Relaxed structures from a DFT study of the reaction N2H4(g) + C2H5* → N2H3* + C2H6(g) (exchange with a surface group; the molecule's H atom bonds to the surface group's C atom, and the rest of the molecule stays on the surface) at a surface Al atom on otherwise H-covered AlN(0001); H on three top atoms in four, a neighbouring Al bears H

They can include metastable forms, forms that only their symmetry keeps from distorting, and reference structures, such as a clean host or a free molecule. Many lattices were held, and may come from another functional. Learned potentials proposed many of the starting structures, and made any amorphous part.

A slab (48 Al, 3 B, 2 C, 9 F, 26 H and 50 N atoms), relaxed in r2SCAN+rVV10 with the first 45 atoms held:
138
Lattice="10.7519 0 0 -5.3759 9.3114 0 0 0 27.5" pbc="T T F"
F 3.006 1.156 6
F 8.248 2.026 6
F -0.502 3.026 6
F -2.37 4.259 6
F 2.872 5.129 6
F 4.874 6.13 6
F 3.006 7.363 6
F -2.504 8.233 6
F -0.502 9.234 6
B 3.584 0 6.457
B -1.792 3.104 6.457
B 3.584 6.208 6.457
H 8.96 0 6.987
H 0.896 1.552 6.987
H 6.272 1.552 6.987
H 3.584 3.104 6.987
H 0.896 4.656 6.987
H 6.272 4.656 6.987
H -1.792 6.208 6.987
H -4.48 7.76 6.987
H 0.896 7.76 6.987
N 3.584 0 7.997
N 8.96 0 7.997
N 0.896 1.552 7.997
N 6.272 1.552 7.997
N -1.792 3.104 7.997
N 3.584 3.104 7.997
N 0.896 4.656 7.997
N 6.272 4.656 7.997
N -1.792 6.208 7.997
N 3.584 6.208 7.997
N -4.48 7.76 7.997
N 0.896 7.76 7.997
Al 1.792 0 8.585
Al 7.168 0 8.585
Al -0.896 1.552 8.585
Al 4.48 1.552 8.585
Al 1.792 3.104 8.585
Al 7.168 3.104 8.585
Al -0.896 4.656 8.585
Al 4.48 4.656 8.585
Al -3.584 6.208 8.585
Al 1.792 6.208 8.585
Al -0.896 7.76 8.585
Al 4.48 7.76 8.585
N 1.785 -0.001 10.469
N -0.893 1.548 10.476
N 4.482 1.559 10.47
N 1.793 3.105 10.461
N 7.163 3.108 10.476
N -0.892 4.663 10.478
N 4.482 4.651 10.467
N -3.585 6.209 10.464
N 1.787 6.208 10.471
N -0.891 7.754 10.468
N 4.485 7.761 10.469
N 1.791 9.307 10.46
Al 0.902 1.551 11.088
Al 6.272 1.55 11.08
Al -1.792 3.107 11.083
Al 3.586 3.109 11.094
Al 0.902 4.659 11.093
Al 6.262 4.661 11.094
Al -1.793 6.215 11.092
Al 3.585 6.204 11.086
Al -4.481 7.762 11.096
Al 0.894 7.754 11.097
Al -1.792 9.31 11.076
Al 3.585 9.304 11.085
N 6.279 1.547 12.948
N 0.905 1.553 12.962
N -1.792 3.11 12.999
N 3.583 3.107 12.967
N 0.907 4.658 12.969
N 6.254 4.666 12.972
N -1.796 6.221 12.969
N 3.586 6.2 12.98
N -4.478 7.762 12.971
N 0.893 7.754 12.975
N -1.792 9.309 12.966
N 3.584 9.299 12.955
Al 9.87 1.52 13.543
Al 7.129 3.11 13.549
Al 1.791 0.001 13.585
Al 4.489 1.557 13.558
Al 1.798 3.102 13.608
Al 4.468 4.645 13.628
Al -0.877 4.694 13.555
Al 1.796 6.21 13.605
Al 7.164 6.211 13.607
Al -0.894 7.763 13.603
Al 4.484 7.754 13.592
Al 1.794 9.307 13.587
N 4.516 1.545 15.416
N 9.846 1.543 15.433
N 7.155 3.12 15.442
N 1.801 9.307 15.443
N 1.798 0.016 15.474
N 1.789 3.098 15.471
N 4.455 4.63 15.532
N -0.893 4.677 15.452
N 1.794 6.205 15.489
N 7.165 6.208 15.466
N -0.902 7.775 15.503
N 4.487 7.759 15.468
Al -1.795 3.112 15.676
Al 3.595 0.038 15.945
Al 3.585 6.211 16.039
Al 6.3 1.542 16.101
Al 0.876 1.569 16.131
Al 0.9 4.643 16.117
Al -4.468 7.759 16.116
Al 0.909 7.774 16.137
Al 3.571 9.31 16.11
Al 3.573 3.033 16.175
Al 6.27 4.67 16.151
Al -1.813 6.217 16.16
H 0.733 1.535 17.711
H 6.364 1.568 17.688
H 0.84 4.63 17.711
H 6.268 4.688 17.745
H -1.794 6.206 17.748
H -4.466 7.762 17.718
H 0.963 7.782 17.735
H 3.569 9.285 17.71
H 2.643 0.395 17.835
H 4.509 0.431 17.842
N 3.726 6.498 17.997
C 3.541 2.413 18.077
H 3.453 7.485 18.149
C 3.564 0.882 18.223
H 4.733 6.47 18.201
H 2.651 2.788 18.592
H 4.401 2.82 18.619
H 2.137 5.421 18.577
N 3.087 5.589 18.919
H 3.568 0.517 19.257
H 3.007 6.062 19.816

A slab (48 Al, 3 B, 2 C, 9 F, 26 H and 50 N atoms), relaxed in r2SCAN+rVV10 with the first 45 atoms held:
138
Lattice="10.7519 0 0 -5.3759 9.3114 0 0 0 27.5" pbc="T T F"
F 3.006 1.156 6
F 8.248 2.026 6
F -0.502 3.026 6
F -2.37 4.259 6
F 2.872 5.129 6
F 4.874 6.13 6
F 3.006 7.363 6
F -2.504 8.233 6
F -0.502 9.234 6
B 3.584 0 6.457
B -1.792 3.104 6.457
B 3.584 6.208 6.457
H 8.96 0 6.987
H 0.896 1.552 6.987
H 6.272 1.552 6.987
H 3.584 3.104 6.987
H 0.896 4.656 6.987
H 6.272 4.656 6.987
H -1.792 6.208 6.987
H -4.48 7.76 6.987
H 0.896 7.76 6.987
N 3.584 0 7.997
N 8.96 0 7.997
N 0.896 1.552 7.997
N 6.272 1.552 7.997
N -1.792 3.104 7.997
N 3.584 3.104 7.997
N 0.896 4.656 7.997
N 6.272 4.656 7.997
N -1.792 6.208 7.997
N 3.584 6.208 7.997
N -4.48 7.76 7.997
N 0.896 7.76 7.997
Al 1.792 0 8.585
Al 7.168 0 8.585
Al -0.896 1.552 8.585
Al 4.48 1.552 8.585
Al 1.792 3.104 8.585
Al 7.168 3.104 8.585
Al -0.896 4.656 8.585
Al 4.48 4.656 8.585
Al -3.584 6.208 8.585
Al 1.792 6.208 8.585
Al -0.896 7.76 8.585
Al 4.48 7.76 8.585
N 7.166 0 10.467
N 9.858 1.545 10.476
N 4.482 1.556 10.47
N 1.791 3.102 10.46
N 7.164 3.097 10.475
N 4.484 4.65 10.469
N -0.896 4.66 10.476
N -3.582 6.213 10.458
N 1.783 6.21 10.465
N -0.891 7.759 10.473
N 4.484 7.768 10.466
N -3.586 9.309 10.473
Al 3.587 0.003 11.093
Al 0.899 1.546 11.089
Al 6.264 1.548 11.098
Al -1.791 3.1 11.086
Al 3.585 3.1 11.09
Al 0.899 4.66 11.086
Al 6.277 4.658 11.077
Al -1.79 6.217 11.089
Al 3.581 6.213 11.072
Al 0.895 7.757 11.102
Al 6.268 7.762 11.096
Al 3.583 9.306 11.097
N 6.288 4.662 12.94
N 3.589 0.009 12.998
N 0.9 1.542 12.963
N 6.254 1.547 12.981
N 3.579 3.103 12.963
N 8.963 3.096 13.002
N 0.902 4.658 12.955
N -1.79 6.223 12.962
N 3.58 6.213 12.953
N 0.898 7.757 12.981
N 6.265 7.76 12.973
N 3.578 9.301 12.975
Al 4.494 4.662 13.534
Al 9.874 1.514 13.57
Al 4.47 1.575 13.625
Al 1.784 3.103 13.585
Al 7.136 3.104 13.559
Al -0.878 4.688 13.552
Al -3.581 6.213 13.595
Al 1.795 6.202 13.599
Al -0.887 7.758 13.606
Al 4.475 7.751 13.608
Al -3.591 9.303 13.596
Al 1.787 9.31 13.617
N 1.77 3.098 15.438
N -0.893 4.668 15.438
N 4.531 4.666 15.373
N 7.157 0.008 15.478
N 9.865 1.532 15.475
N 7.164 3.101 15.455
N -3.572 6.212 15.45
N 1.802 6.184 15.481
N 4.464 7.739 15.497
N -0.889 7.77 15.5
N -3.587 9.301 15.483
N 4.444 1.604 15.556
Al -1.784 3.105 15.699
Al 3.58 0.007 15.964
Al 3.6 6.153 16.004
Al 0.913 1.563 16.128
Al 3.546 3.233 16.08
Al 6.287 4.675 16.104
Al -1.805 6.201 16.145
Al 0.926 7.75 16.141
Al 6.267 7.733 16.141
Al 6.281 1.555 16.168
Al 0.897 4.636 16.156
Al 3.563 9.294 16.165
H 1.021 1.591 17.724
N 3.35 4.043 17.74
H 0.679 4.68 17.736
H 6.252 4.676 17.699
H -1.812 6.156 17.731
H 0.983 7.727 17.738
H 6.258 7.724 17.736
H 2.744 0.218 17.836
H 6.299 1.577 17.758
H -0.778 9.162 17.838
H 3.59 9.309 17.755
N 3.575 5.479 17.871
H 4.43 5.647 18.41
H 2.786 5.891 18.379
C -1.725 9.231 18.406
H 2.749 3.746 18.497
H -1.928 8.216 18.751
H 4.116 1.916 19.12
C 3.851 0.936 19.52
H 2.941 1.027 20.116
H 4.667 0.614 20.169

A slab (48 Al, 3 B, 2 C, 9 F, 26 H and 50 N atoms), relaxed in r2SCAN+rVV10 with the first 45 atoms held:
138
Lattice="10.7519 0 0 -5.3759 9.3114 0 0 0 27.5" pbc="T T F"
F 3.006 1.156 6
F 8.248 2.026 6
F -0.502 3.026 6
F -2.37 4.259 6
F 2.872 5.129 6
F 4.874 6.13 6
F 3.006 7.363 6
F -2.504 8.233 6
F -0.502 9.234 6
B 3.584 0 6.457
B -1.792 3.104 6.457
B 3.584 6.208 6.457
H 8.96 0 6.987
H 0.896 1.552 6.987
H 6.272 1.552 6.987
H 3.584 3.104 6.987
H 0.896 4.656 6.987
H 6.272 4.656 6.987
H -1.792 6.208 6.987
H -4.48 7.76 6.987
H 0.896 7.76 6.987
N 3.584 0 7.997
N 8.96 0 7.997
N 0.896 1.552 7.997
N 6.272 1.552 7.997
N -1.792 3.104 7.997
N 3.584 3.104 7.997
N 0.896 4.656 7.997
N 6.272 4.656 7.997
N -1.792 6.208 7.997
N 3.584 6.208 7.997
N -4.48 7.76 7.997
N 0.896 7.76 7.997
Al 1.792 0 8.585
Al 7.168 0 8.585
Al -0.896 1.552 8.585
Al 4.48 1.552 8.585
Al 1.792 3.104 8.585
Al 7.168 3.104 8.585
Al -0.896 4.656 8.585
Al 4.48 4.656 8.585
Al -3.584 6.208 8.585
Al 1.792 6.208 8.585
Al -0.896 7.76 8.585
Al 4.48 7.76 8.585
N -0.894 1.548 10.475
N 4.481 1.559 10.47
N 1.793 3.105 10.461
N 7.163 3.109 10.476
N -0.892 4.663 10.476
N 4.482 4.651 10.467
N -3.585 6.209 10.464
N 1.787 6.209 10.471
N -0.893 7.754 10.468
N 4.485 7.761 10.468
N -3.591 9.31 10.469
N 1.792 9.308 10.459
Al 6.272 1.55 11.079
Al 0.9 1.552 11.088
Al -1.79 3.107 11.083
Al 3.587 3.109 11.095
Al 0.901 4.659 11.092
Al 6.262 4.662 11.095
Al -1.793 6.213 11.093
Al 3.586 6.205 11.087
Al 0.893 7.755 11.094
Al 6.269 7.761 11.098
Al -1.792 9.31 11.076
Al 3.586 9.303 11.087
N 6.279 1.546 12.946
N 3.583 -0.001 12.966
N 0.902 1.554 12.961
N -1.787 3.109 12.996
N 3.585 3.109 12.97
N 0.906 4.657 12.967
N 6.256 4.667 12.973
N -1.795 6.217 12.972
N 3.586 6.202 12.979
N -4.48 7.761 12.975
N 0.889 7.758 12.97
N 3.586 9.295 12.959
Al 9.869 1.518 13.549
Al 7.135 3.108 13.543
Al 1.788 0.003 13.582
Al 4.49 1.558 13.559
Al 1.798 3.104 13.608
Al -0.874 4.69 13.566
Al 4.47 4.65 13.629
Al -3.587 6.211 13.61
Al 1.792 6.213 13.597
Al -0.896 7.762 13.599
Al 4.484 7.751 13.605
Al 1.795 9.307 13.588
N 4.515 1.548 15.422
N 9.844 1.535 15.44
N 7.161 3.113 15.428
N 1.801 9.307 15.443
N 1.794 0.021 15.467
N 1.792 3.1 15.47
N 4.464 4.639 15.537
N -0.888 4.671 15.469
N 1.782 6.215 15.47
N 7.167 6.207 15.472
N 4.489 7.747 15.488
N -0.912 7.777 15.498
Al -1.793 3.105 15.691
Al 3.588 0.04 15.932
Al 6.304 1.542 16.102
Al 0.875 1.573 16.132
Al 0.912 4.649 16.126
Al 6.284 4.66 16.134
Al 3.57 6.209 16.052
Al -4.463 7.763 16.126
Al 0.898 7.779 16.122
Al 3.57 9.297 16.135
Al 3.578 3.044 16.166
Al -1.812 6.216 16.168
H 0.745 1.569 17.713
H 6.379 1.585 17.688
H 6.347 4.591 17.726
H 0.965 4.666 17.726
H -4.382 7.83 17.718
H 0.924 7.802 17.72
H 3.569 9.247 17.73
H 2.657 0.48 17.823
H -1.786 6.205 17.756
H 4.52 0.502 17.889
N 3.312 6.269 18.015
C 3.566 2.49 18.089
C 3.57 0.957 18.243
H 2.791 7.129 18.229
H 2.642 5.54 18.29
H 2.686 2.872 18.619
H 4.446 2.869 18.623
H 5.018 5.458 18.684
H 4.961 7.06 18.804
N 4.408 6.22 18.991
H 3.526 0.599 19.278

A slab (48 Al, 3 B, 2 C, 9 F, 26 H and 50 N atoms), relaxed in r2SCAN+rVV10 with the first 45 atoms held:
138
Lattice="10.7519 0 0 -5.3759 9.3114 0 0 0 27.5" pbc="T T F"
F 3.006 1.156 6
F 8.248 2.026 6
F -0.502 3.026 6
F -2.37 4.259 6
F 2.872 5.129 6
F 4.874 6.13 6
F 3.006 7.363 6
F -2.504 8.233 6
F -0.502 9.234 6
B 3.584 0 6.457
B -1.792 3.104 6.457
B 3.584 6.208 6.457
H 8.96 0 6.987
H 0.896 1.552 6.987
H 6.272 1.552 6.987
H 3.584 3.104 6.987
H 0.896 4.656 6.987
H 6.272 4.656 6.987
H -1.792 6.208 6.987
H -4.48 7.76 6.987
H 0.896 7.76 6.987
N 3.584 0 7.997
N 8.96 0 7.997
N 0.896 1.552 7.997
N 6.272 1.552 7.997
N -1.792 3.104 7.997
N 3.584 3.104 7.997
N 0.896 4.656 7.997
N 6.272 4.656 7.997
N -1.792 6.208 7.997
N 3.584 6.208 7.997
N -4.48 7.76 7.997
N 0.896 7.76 7.997
Al 1.792 0 8.585
Al 7.168 0 8.585
Al -0.896 1.552 8.585
Al 4.48 1.552 8.585
Al 1.792 3.104 8.585
Al 7.168 3.104 8.585
Al -0.896 4.656 8.585
Al 4.48 4.656 8.585
Al -3.584 6.208 8.585
Al 1.792 6.208 8.585
Al -0.896 7.76 8.585
Al 4.48 7.76 8.585
N -0.894 1.55 10.476
N 4.482 1.559 10.47
N 1.793 3.105 10.461
N 7.163 3.11 10.476
N -0.892 4.663 10.477
N 4.482 4.65 10.466
N -3.584 6.207 10.464
N 1.787 6.208 10.47
N -0.892 7.753 10.469
N 4.485 7.761 10.468
N -3.591 9.31 10.468
N 1.791 9.308 10.458
Al 0.901 1.552 11.088
Al 6.273 1.551 11.08
Al -1.791 3.109 11.084
Al 3.586 3.109 11.095
Al 0.901 4.659 11.094
Al 6.261 4.661 11.098
Al -1.793 6.212 11.095
Al 3.585 6.204 11.085
Al -4.481 7.761 11.095
Al 0.894 7.754 11.094
Al -1.792 9.309 11.076
Al 3.585 9.305 11.083
N 6.28 1.549 12.947
N 0.904 1.553 12.961
N -1.79 3.113 13
N 3.583 3.108 12.969
N 0.907 4.657 12.97
N 6.252 4.666 12.977
N -1.795 6.216 12.973
N 3.586 6.2 12.977
N -4.477 7.759 12.971
N 0.892 7.756 12.97
N -1.793 9.308 12.966
N 3.584 9.3 12.952
Al 9.869 1.521 13.544
Al 1.788 0 13.584
Al 4.49 1.557 13.555
Al 1.798 3.102 13.61
Al 7.132 3.111 13.552
Al 4.465 4.647 13.634
Al -0.872 4.692 13.57
Al 1.796 6.211 13.6
Al 7.164 6.209 13.612
Al -0.893 7.76 13.598
Al 4.483 7.755 13.589
Al 1.795 9.308 13.584
N 4.516 1.542 15.413
N 9.847 1.543 15.43
N 7.159 3.121 15.447
N 1.801 9.309 15.438
N 1.795 0.012 15.474
N 1.791 3.095 15.472
N 4.449 4.63 15.545
N -0.881 4.673 15.475
N 1.794 6.213 15.477
N 7.164 6.204 15.475
N -0.904 7.771 15.496
N 4.485 7.761 15.46
Al -1.791 3.11 15.693
Al 3.593 0.032 15.931
Al 3.581 6.222 16.047
Al 6.301 1.54 16.101
Al 0.874 1.567 16.131
Al 0.923 4.65 16.135
Al -4.477 7.757 16.119
Al 0.908 7.777 16.124
Al 3.572 9.308 16.116
Al 3.57 3.021 16.172
Al 6.267 4.668 16.153
Al -1.811 6.216 16.167
H 0.738 1.546 17.712
H 6.353 1.57 17.687
H 0.988 4.662 17.733
H 0.952 7.794 17.724
H 6.249 7.769 17.721
H 3.581 9.301 17.708
H 2.64 0.353 17.825
H 4.509 0.382 17.822
H 6.245 4.652 17.751
H -1.792 6.215 17.755
N 3.611 6.51 18.006
C 3.55 2.364 18.081
C 3.565 0.831 18.208
H 4.452 7.051 18.243
H 2.837 7.136 18.262
H 2.671 2.719 18.63
H 4.434 2.723 18.621
H 4.359 4.815 18.738
H 2.717 4.881 18.73
N 3.559 5.406 18.967
H 3.577 0.462 19.24

A slab (48 Al, 3 B, 2 C, 9 F, 26 H and 50 N atoms), relaxed in r2SCAN+rVV10 with the first 45 atoms held:
138
Lattice="10.7519 0 0 -5.3759 9.3114 0 0 0 27.5" pbc="T T F"
F 3.006 1.156 6
F 8.248 2.026 6
F -0.502 3.026 6
F -2.37 4.259 6
F 2.872 5.129 6
F 4.874 6.13 6
F 3.006 7.363 6
F -2.504 8.233 6
F -0.502 9.234 6
B 3.584 0 6.457
B -1.792 3.104 6.457
B 3.584 6.208 6.457
H 8.96 0 6.987
H 0.896 1.552 6.987
H 6.272 1.552 6.987
H 3.584 3.104 6.987
H 0.896 4.656 6.987
H 6.272 4.656 6.987
H -1.792 6.208 6.987
H -4.48 7.76 6.987
H 0.896 7.76 6.987
N 3.584 0 7.997
N 8.96 0 7.997
N 0.896 1.552 7.997
N 6.272 1.552 7.997
N -1.792 3.104 7.997
N 3.584 3.104 7.997
N 0.896 4.656 7.997
N 6.272 4.656 7.997
N -1.792 6.208 7.997
N 3.584 6.208 7.997
N -4.48 7.76 7.997
N 0.896 7.76 7.997
Al 1.792 0 8.585
Al 7.168 0 8.585
Al -0.896 1.552 8.585
Al 4.48 1.552 8.585
Al 1.792 3.104 8.585
Al 7.168 3.104 8.585
Al -0.896 4.656 8.585
Al 4.48 4.656 8.585
Al -3.584 6.208 8.585
Al 1.792 6.208 8.585
Al -0.896 7.76 8.585
Al 4.48 7.76 8.585
N 1.786 -0.001 10.469
N -0.894 1.548 10.476
N 4.482 1.559 10.47
N 1.793 3.105 10.461
N 7.162 3.108 10.475
N -0.892 4.663 10.478
N 4.482 4.651 10.467
N -3.585 6.208 10.463
N 1.788 6.208 10.471
N -0.891 7.754 10.468
N 4.485 7.761 10.469
N 1.791 9.307 10.459
Al 6.272 1.55 11.081
Al 0.901 1.551 11.088
Al -1.792 3.107 11.082
Al 3.586 3.108 11.094
Al 0.902 4.659 11.093
Al 6.262 4.66 11.095
Al -1.793 6.215 11.091
Al 3.585 6.204 11.087
Al -4.481 7.762 11.096
Al 0.894 7.754 11.097
Al -1.792 9.309 11.077
Al 3.585 9.304 11.085
N 6.279 1.547 12.948
N 0.904 1.553 12.963
N -1.792 3.11 12.996
N 3.583 3.106 12.968
N 0.907 4.658 12.971
N 6.254 4.666 12.972
N -1.796 6.221 12.968
N 3.586 6.2 12.981
N -4.478 7.762 12.971
N 0.893 7.754 12.975
N -1.791 9.308 12.967
N 3.584 9.299 12.956
Al 9.87 1.521 13.544
Al 1.79 0.001 13.585
Al 4.49 1.557 13.559
Al 1.799 3.103 13.611
Al 7.13 3.11 13.55
Al 4.468 4.644 13.629
Al -0.878 4.692 13.555
Al 1.796 6.209 13.606
Al 7.164 6.21 13.607
Al -0.893 7.762 13.602
Al 4.484 7.755 13.593
Al 1.794 9.306 13.589
N 4.517 1.545 15.417
N 9.846 1.544 15.435
N 7.156 3.12 15.444
N 1.801 9.306 15.445
N 1.799 0.017 15.474
N 1.789 3.099 15.475
N 4.457 4.629 15.533
N -0.894 4.676 15.451
N 1.796 6.205 15.493
N 7.166 6.208 15.466
N -0.901 7.773 15.502
N 4.487 7.76 15.469
Al -1.795 3.112 15.684
Al 3.596 0.037 15.94
Al 3.588 6.211 16.04
Al 6.3 1.541 16.104
Al 0.877 1.57 16.134
Al 0.897 4.643 16.12
Al -4.467 7.76 16.117
Al 0.91 7.773 16.14
Al 3.572 9.31 16.114
Al 3.575 3.033 16.179
Al 6.271 4.671 16.151
Al -1.813 6.217 16.159
H 0.738 1.542 17.715
H 6.37 1.57 17.691
H 0.821 4.632 17.713
H 6.266 4.695 17.747
H -1.794 6.206 17.748
H -4.465 7.76 17.718
H 0.963 7.777 17.738
H 3.572 9.289 17.714
H 2.653 0.388 17.832
H 4.518 0.425 17.836
N 3.743 6.489 17.996
C 3.55 2.406 18.08
C 3.573 0.875 18.219
H 4.748 6.429 18.198
H 3.492 7.479 18.165
H 2.668 2.78 18.607
H 4.417 2.807 18.616
H 2.115 5.474 18.575
N 3.081 5.576 18.896
H 3.581 0.505 19.251
H 3.056 6.006 19.817

A slab (48 Al, 3 B, 9 F, 20 H and 50 N atoms), relaxed in r2SCAN+rVV10 with the first 45 atoms held:
130
Lattice="10.7519 0 0 -5.3759 9.3114 0 0 0 27.5" pbc="T T F"
F 3.006 1.156 6
F 8.248 2.026 6
F -0.502 3.026 6
F -2.37 4.259 6
F 2.872 5.129 6
F 4.874 6.13 6
F 3.006 7.363 6
F -2.504 8.233 6
F -0.502 9.234 6
B 3.584 0 6.457
B -1.792 3.104 6.457
B 3.584 6.208 6.457
H 8.96 0 6.987
H 0.896 1.552 6.987
H 6.272 1.552 6.987
H 3.584 3.104 6.987
H 0.896 4.656 6.987
H 6.272 4.656 6.987
H -1.792 6.208 6.987
H -4.48 7.76 6.987
H 0.896 7.76 6.987
N 3.584 0 7.997
N 8.96 0 7.997
N 0.896 1.552 7.997
N 6.272 1.552 7.997
N -1.792 3.104 7.997
N 3.584 3.104 7.997
N 0.896 4.656 7.997
N 6.272 4.656 7.997
N -1.792 6.208 7.997
N 3.584 6.208 7.997
N -4.48 7.76 7.997
N 0.896 7.76 7.997
Al 1.792 0 8.585
Al 7.168 0 8.585
Al -0.896 1.552 8.585
Al 4.48 1.552 8.585
Al 1.792 3.104 8.585
Al 7.168 3.104 8.585
Al -0.896 4.656 8.585
Al 4.48 4.656 8.585
Al -3.584 6.208 8.585
Al 1.792 6.208 8.585
Al -0.896 7.76 8.585
Al 4.48 7.76 8.585
N 7.168 0 10.465
N 9.857 1.545 10.474
N 4.482 1.555 10.474
N 1.79 3.104 10.459
N 7.165 3.098 10.473
N -0.896 4.659 10.474
N 4.484 4.651 10.467
N -3.583 6.211 10.456
N 1.783 6.209 10.463
N -0.891 7.76 10.477
N 4.482 7.768 10.465
N -3.585 9.309 10.477
Al 3.587 0.003 11.097
Al 0.895 1.55 11.085
Al 6.269 1.549 11.096
Al -1.791 3.1 11.088
Al 3.584 3.104 11.085
Al 0.898 4.661 11.087
Al 6.277 4.656 11.078
Al -1.791 6.212 11.086
Al 3.581 6.213 11.072
Al 0.9 7.757 11.099
Al 6.265 7.758 11.092
Al 3.584 9.307 11.099
N 6.289 4.66 12.941
N 3.588 0.009 13.022
N 0.894 1.547 12.956
N 6.262 1.549 12.977
N -1.789 3.096 13.002
N 3.577 3.109 12.955
N 0.901 4.66 12.956
N -1.791 6.217 12.956
N 3.579 6.214 12.951
N 0.906 7.756 12.975
N 6.259 7.753 12.966
N 3.579 9.302 12.978
Al 4.494 4.666 13.536
Al 9.871 1.517 13.58
Al 4.483 1.598 13.601
Al 1.782 3.106 13.586
Al 7.14 3.105 13.568
Al -0.878 4.684 13.561
Al -3.581 6.21 13.597
Al 1.798 6.2 13.608
Al -0.873 7.736 13.584
Al 4.471 7.748 13.613
Al -3.619 9.303 13.571
Al 1.789 9.31 13.623
N 1.771 3.096 15.435
N -0.896 4.672 15.444
N 4.53 4.665 15.372
N -3.57 6.213 15.449
N 7.156 0.009 15.482
N -0.882 1.534 15.485
N 4.448 1.608 15.536
N 7.164 3.095 15.464
N 1.801 6.187 15.488
N 4.466 7.737 15.5
N -0.881 7.761 15.481
N -3.604 9.299 15.463
Al 3.575 0.006 15.736
Al -1.783 3.106 15.718
Al 3.601 6.152 16.016
Al 0.921 1.563 16.147
Al 3.544 3.231 16.086
Al 6.287 4.675 16.106
Al 6.278 1.547 16.187
Al 0.9 4.634 16.17
Al -1.807 6.207 16.16
Al 6.27 7.729 16.154
Al 0.924 7.756 16.163
Al 3.564 9.293 16.17
H 1.062 1.581 17.735
N 3.343 4.043 17.733
H 0.661 4.67 17.742
H 6.259 4.687 17.698
H -1.815 6.215 17.743
H 6.269 7.725 17.743
H 6.254 1.579 17.772
H 0.96 7.732 17.753
H 3.585 9.305 17.758
N 3.589 5.47 17.881
H 4.457 5.625 18.407
H 2.814 5.887 18.406
H 2.855 3.707 18.552
